Simulation summary

The reaction O-[C3H9Si]* + Si2Cl6 → O-Si(SiCl3)Cl2* + [C3H9Si]Cl at a full inhibitor layer of (dimethylamino)trimethylsilane (bound by SiMe3(NMe2) + H* → SiC3H9* + C2H7N; 2.8 per nm²), less one molecule per cell, on amorphous SiO2 surface with an OH density of 4.1 nm⁻² (1.45 nm² of surface per supercell) was studied in r2SCAN+rVV10 (remark: not checked against measurements; a higher saddle may lie on the way; one patch of a glass that a learned potential made; the slab has a lower form), where its transition-state level, with the zero of energy at the separated reactants equals 1.94 eV and its energy barrier with respect to the adsorbed state equals 2.51 eV.